{"formula": "monoclinic Sn₃O₄", "sg": "P2₁/c, #14", "xc": "Boltzmann equation in r2SCAN+rVV10", "average phonon broadening relative to mode frequency at room temperature from the BTE with the r2SCAN functional [%]": 1.17}
{"formula": "Na5UO5", "sg": "C2/m", "case": "temperature: 300", "xc": "Boltzmann equation in r2SCAN", "average phonon broadening relative to mode frequency at room temperature from the BTE with the r2SCAN functional [%]": 2.71, "relative coherence contribution to the lattice thermal conductivity at room temperature (BTE, r2SCAN) [%]": 13.58}